Simulation summary

Formula; Space group; Case; experiment; Theory; Remark; Result
In7IrVO8; F-43m, no. 216; recoil-free γ-ray resonance absorption by iridium-193; -; DFT-r2SCAN; -; "QS(Ir) 0.49 mm/s; zz component of the Ir electric-field-gradient tensor in its principal axis system 3.17 ×10²¹ V/m²; electric field gradient asymmetry η at the iridium nucleus 0.01"
Sc4CN; C2/m; -; -; DFT-r2SCAN; -; V/N 17 A^3/atom
Ta6Cr5Ru; Immm; -; -; r2SCAN with spin–orbit coupling; -; "magnetocrystalline anisotropy constant 0.059 MJ/m³; magnetic anisotropy energy (MAE) 0.013 meV per magnetic atom"
rock-salt TiC; Fm-3m; -; formation enthalpy = -185 kJ/mol (NaCl type, 298 K); r2SCANh; -; ΔH_f -1.0 eV per atom
MnPt6Cu; P4/mmm, no. 123; -; -; r2SCAN with spin–orbit coupling; -; "m_L(Mn) with spins along the c direction 0.028 μ_B; local orbital moment on Mn for spin quantisation along the a axis 0.030 μ_B"
TiSn9O20; C2/m, no. 12; Cl at the O position, 4i site at (0.06, 0, 0.25), under the growth conditions most favorable for the defect; -; r2SCAN with HSE06 band edges; further charges may be stable; E_form (E_F at midgap) 0.98 eV
GeS (100) grown on BP (100); -; -; -; r2SCAN+rVV10 with HSE06 band edges; -; "VBO (film − the substrate) -0.05 eV; CBO (film − the substrate) -0.31 eV"
CsPu2Br6; C2/m, no. 12; -; -; r2SCAN+rVV10 shifted to the HSE06 gap; -; ideal solar conversion efficiency of a 0.5 micron thick PV cell without phonon-assisted absorption 11.8 %